| crystal | symmetry | case | functional | remark | result |
|---|---|---|---|---|---|
| gallium(III) nitride | - | beryllium diffusing interstitially, path: the lowest for long-range travel within one plane, charge +2 | r2SCAN | a rival form or path lies close; not checked against measurements | migration volume (positive if pressure raises the barrier) -0.5 Å³; slope of the migration barrier with tensile biaxial strain in the (001) plane 24 meV/%; slope of the migration barrier with tensile strain under uniaxial stress along [100] (minimum over orientations) 8 meV/%; slope of the migration barrier with tensile strain under uniaxial stress along [100] (maximum over orientations) 9 meV/% |
| germanium | - | carbon diffusing interstitially, path: the lowest for long-range travel, charge 0 | PBEsol | the same calculation in r2SCAN missed its lab check | migration volume (positive if pressure raises the barrier) 3.0 Å³; slope of the migration barrier with tensile biaxial strain in the (001) plane (minimum over orientations) -31 meV/%; slope of the migration barrier with tensile biaxial strain in the (001) plane (maximum over orientations) 18 meV/%; slope of the migration barrier with tensile strain under uniaxial stress along [110] (minimum over orientations) -58 meV/%; slope of the migration barrier with tensile strain under uniaxial stress along [110] (maximum over orientations) 33 meV/% |
| beta-gallium(III) oxide | - | iron diffusing interstitially, path: the lowest for long-range travel along one line, charge +2 | r2SCAN | a rival form or path lies close; not checked against measurements | migration volume (positive if pressure raises the barrier) -3.7 Å³ |
| carbon | Fd3̄m, No. 227 | potassium diffusing interstitially, path: the lowest for long-range travel, charge +1 | r2SCAN | this method missed its lab check | migration volume (positive if pressure raises the barrier) 1.9 Å³; slope of the migration barrier with tensile biaxial strain in the (001) plane (minimum over orientations) -157 meV/%; slope of the migration barrier with tensile biaxial strain in the (001) plane (maximum over orientations) 31 meV/%; slope of the migration barrier with tensile strain under uniaxial stress along [110] (minimum over orientations) -449 meV/%; slope of the migration barrier with tensile strain under uniaxial stress along [110] (maximum over orientations) 294 meV/% |
| m-hafnia | - | molybdenum diffusing interstitially, path: the lowest for long-range travel along one line, charge +2 | HSE06 | a rival form or path lies close; not checked against measurements | migration volume (positive if pressure raises the barrier) 9.7 Å³ |
| hexagonal La2O3 | P-3m1 | Fe migration by the vacancy mechanism, path: the lowest for long-range travel within one plane, on La's site, paired with a vacancy of La, charge -3 | r2SCAN | a rival form or path lies close; not checked against measurements | migration volume (positive if pressure raises the barrier) 6.2 Å³ |
| Au | Fm-3m | Ge migration by the vacancy mechanism, path: the lowest for long-range travel, on Au's site, paired with a vacancy of Au | RPBE | a rival form or path lies close; the same calculation in PBEsol missed its lab check | migration volume (positive if pressure raises the barrier) 2.6 Å³; slope of the migration barrier with tensile biaxial strain in the (111) plane (minimum over orientations) -37 meV/%; slope of the migration barrier with tensile biaxial strain in the (111) plane (maximum over orientations) 20 meV/%; slope of the migration barrier with tensile strain under uniaxial stress along [100] (minimum over orientations) -27 meV/%; slope of the migration barrier with tensile strain under uniaxial stress along [100] (maximum over orientations) 11 meV/% |
| rock-salt TiN | Fm-3m | Cu migration by the vacancy mechanism, path: the lowest for long-range travel, on Ti's site, paired with a vacancy of Ti | r2SCAN | a rival form or path lies close; not checked against measurements | migration volume (positive if pressure raises the barrier) 6.6 Å³; slope of the migration barrier with tensile biaxial strain in the (001) plane (minimum over orientations) -197 meV/%; slope of the migration barrier with tensile biaxial strain in the (001) plane (maximum over orientations) -182 meV/%; slope of the migration barrier with tensile strain under uniaxial stress along [100] (minimum over orientations) -87 meV/%; slope of the migration barrier with tensile strain under uniaxial stress along [100] (maximum over orientations) -75 meV/% |